DFT results

Task: estimate the PBEsol result for Ni3W (space group No. 139).
Answer: density of electronic states g(E) within roughly 0.2 eV on either side of the Fermi level 0.677 states/eV per atom, average vF 3.133 10⁵ m/s, VRH shear modulus G 113.4 GPa, Young's modulus E in the Hill approximation 299.3 GPa, C11 369.4 GPa and C12 250.0 GPa

Task: estimate the PBEsol result for HfSrO3 (space group No. 148).
Answer: E_f -3.35 eV per atom
In the lab, HfSrO3 (monoclinic) shows a formation enthalpy of -1827 kJ/mol, or -3.787 eV/atom.